First-principles data

DFT-r2SCAN gives Li2B4O7 in I41cd an electron mass (in the ab plane) of 0.75 m_e and an electron mass (along c) of 0.58 m_e. r2SCAN+rVV10 gives C2H3Cl3 in P21/c an electron mass (at 15° from [101]) of 0.46 m_e, an electron mass (along b) of 5.8 m_e and an electron mass (at 27° from [10−1]) of 17 m_e. r2SCAN+U gives WCs2BrF6 in C2/m an electron mass (along b) of 20 m_e. DFT-r2SCAN gives Cs6Bi4O9 in P-1 an electron mass (along [1−10]) of 0.51 m_e, an electron mass (at 14° from [10−1]) of 10 m_e and an electron mass (at 10° from [111]) of 15 m_e.